Computed values

mBEEF predicts that ScHI2 (space group R3m) (remark: doubtful) has a m_e* of 1.18 m_0. mBEEF predicts that Ge substituting for Ga in In3GaAs3Sb (space group R3m) (1 in 4) (remark: doubtful: it includes the strain energy of another functional's geometry) has an energy of substitution of 1.01 eV. SevenNet-0 (machine-learned potential) predicts that a nitrogen atom occupying a sulfur lattice site in Pt4SSe6Te (space group P1) (substituted fraction x = 1/4) (remark: doubtful: it includes the strain energy of another functional's geometry) has an energy of substitution of 3.03 eV. DFT-HSE06 gives the (11-20) surface plane of Cu4PtCo (space group P-3m1) (slab thickness = 7.8 Å) a mean density of states in a window of roughly ±0.2 eV centred on E_F of 0.307 states/eV per atom, a near-E_F spin polarization of -7.16 % and a maximum site-projected spin moment of 2.049 Bohr magnetons. DFT-r2SCAN gives a phosphorus atom occupying a sulfur lattice site (site 3 of 5) in a sheet of Zr2Hf2S5Te3 (substituted fraction x = 1/15) an E_vac − E_F of 5.59 eV. optPBE-vdW predicts that a lithium atom occupying a palladium lattice site (11-fold site) in Pd2Ge (space group P31m) (substituted fraction x = 1/18) has a mean density of states in a window of roughly ±0.4 eV centred on E_F of 0.211 states/eV per atom. HSE06+D3 gives PtSe2Br2 (space group C2/m) a V/N of 25.1 A^3/atom. r²SCAN+SOC gives Zr5Te6 (space group P-3m1) a heat of formation of -1.03 eV/atom.